Crystal; Space group; Case; Theory; Remark; Result
magnesium lead zinc sulfide Mg2Pb2Zn3S7; Cm, no. 8; at the lattice parameters of Mg2Cd2Zn3S7; DFT-HSE06; -; theoretical VBM–CBM gap 2.76 eV
Fe5CoRh2 intermetallic; I4/mmm, no. 139; -2.25% biaxial strain parallel to (001), zero out-of-plane strain; DFT-PBEsol; -; "mean nearest-neighbour (NN) spacing 2.470 Å; minimum distance from Fe to its nearest neighbors 2.470 Å; longest Fe–neighbour distance in the first coordination sphere 2.470 Å"
Nb2RuAg3 intermetallic; P63/mmc, no. 194; -; DFT-HSE06; without LO-TO splitting; highest Γ-point phonon frequency 350 cm^-1
Ga2 In1 Se2 Te1; -; 2D slab; WC; -; theoretical VBM–CBM gap 1.21 eV
Ta3NbW2Ag2; Pmm2; at 3 GPa; MACE-MPA-0 (machine-learned potential); -; V/N 17.3 Å³ per atom
Cl2 F6 Fe1; R-3, no. 148; -; PBEsol+DMFT; -; "largest paramagnetic-state d-shell local moment at long times 2.954 μB; max. d-shell μ_inst 3.165 μB"
TaCu2Al5 intermetallic; I4/mmm, no. 139; -; DFT-PBEsol; without LO-TO splitting; highest Γ-point phonon frequency 348 cm^-1
Sr2LiPd4Sb3; P-4m2; -; AM05; doubtful; average DOS within approximately ±0.2 eV of the Fermi level 0.403 states/eV per atom
zinc blende Si0.5Ge0.5; F-43m, no. 216; [001] axis strained uniaxially by +2%; PBE0; -; theoretical smallest valence-to-conduction band gap at the same k-point 3.164 eV
vanadium iron aluminum silicide VFe4AlSi2; R3m, no. 160; [0001] axis strained uniaxially by -2.4%; DFT-r2SCAN; -; average strain perpendicular to the loading direction 0.614 %
molybdenum rhenium iridium germanide MoReIrGe; F-43m, no. 216; -; DFT (LDA); -; "average DOS within approximately ±0.2 eV of the Fermi level 1.071 states/eV per atom; mean magnitude of the group velocity on the Fermi surface 2.809 10⁵ m/s; arithmetic mean of the Voigt and Reuss shear moduli 11.61 GPa; E_Hill 34.36 GPa; C11 295.8 GPa; C12 289.5 GPa"
strontium gallium carbide Sr4Ga2C; I41/amd, no. 141; -; SevenNet-l3i5 (machine-learned potential); without LO-TO splitting; highest Γ-point phonon frequency 384 cm^-1